First-principles data

crystal & space group & system & theory & E$_{ad}$ (intact CH$_4$, r2SCAN) [eV] \\
\hline
CuGaTeS & Cc & (010) surface & DFT-r2SCAN & -0.08 \\
Dy$_2$AuZn$_{16}$ (0001) surface & R3m & - & DFT-r2SCAN & -0.22 \\
SrNb4O6 & P4/mmm & (001) surface & DFT-r2SCAN & -0.19 \\
Ba$_8$Nb$_7$O$_{24}$ (10$\bar{1}$2) surface & P$\bar{3}$m1 & - & DFT-r2SCAN & -0.13 \\
Chevrel-phase YbMo$_6$S$_8$ (11$\bar{2}$0) surface & - & - & DFT-r2SCAN & -0.25 \\
Nd3CuGa3 & C2/m & (20-1) surface & DFT-r2SCAN & -0.19 \\
orthorhombic InS & Pnnm & (101) surface & DFT-r2SCAN & -0.07 \\
VNiGe (2 1 0) surface & Pnma & - & DFT-r2SCAN & -0.14 \\